First-principles data

Within DFT-r2SCAN, TiPrLiO4 (P4/nmm, #129) is found to have a density of 5.10 g/cm³ and an energy above competing phases of 11 meV/atom.

Within DFT-r2SCAN, SrHo8Cu8Pb7 (Fmm2) is found to have a formation energy of -0.3 eV per atom.

ScYS2 (R-3m, #166) was studied in DFT-r2SCAN, where its density equals 4.24 g/cm³, its energy above competing phases equals 21 meV/atom, its cohesive energy equals 5.69 eV/atom and its states at Fermi level equals 0.49 per eV per atom.

Within DFT-HSE06, CoIn24As7Te24 (P1) is found to have a computed band gap of 0.3 eV.

a (11-21)-oriented AlPtHf surface (P-62m, #189) was studied in RPBE (remark: on the PtAl side of (11−21), next to Al and Hf), where its barrier to splitting adsorbed CO in RPBE equals 1.12 eV and its transition-state energy for splitting CO in RPBE equals -0.39 eV.

Within DFT-r2SCAN, a (0001)-oriented ilmenite-type TiZnO3 surface (R-3, #148) (on: anion) is found to have an adsorption energy of H on an anion of 0.93 eV.

GaTe (R-3m, #166) was studied in rev-vdW-DF2, where its density equals 5.31 g/cm³ and its energy above competing phases equals 9 meV/atom. When GaTe (monoclinic, C2/m) is measured, the density is 5.44 g/cm³.

Sb2S3 (Pnma, #62) was studied in HSE06+D3, where its formation energy equals -0.3 eV per atom. Experimentally, it has a formation enthalpy of -36 kcal/mol (298 K).